Calculated properties

With DFT-r2SCAN, we obtain for Li2Cu2O3 (lithium copper oxide) [Pnnm] a net magnetization of 0.00 μB per atom.

Calculations on HgSn2As2 (mercury tin arsenide) [P-3m1] with r2SCAN+rVV10 yield a D_calc of 6.65 g/cm³, a decomposition energy ΔEd (compound minus competing phases) of 89 meV per atom, a cohesive energy of the solid of 2.75 eV per atom and a density of states at the Fermi energy of 0.22 per eV per atom.